Simulation summary

PET-MAD-S 1.6 (machine-learned potential) gives Ni2B in I4/mcm (-1% biaxial strain in the (001) plane) an E(ε) − E(0) of 2.220 meV atom⁻¹ and an average in-plane normal stress (+ tensile, − compressive) of -4.205 GPa.